{"compound": "Fe-Pt-Ga compound FePt3Ga", "space_group": "C2/c, monoclinic", "method": "HSE", "density of states within about 0.2 eV of the Fermi level [states/eV per atom]": 0.288, "spin polarisation near the Fermi level [%]": -22.51, "largest spin moment on one atom [μB]": 3.682}